With r²SCAN, we obtain for Cd3Hg2S5 (space group Imm2) a formation enthalpy of -0.6 eV/atom.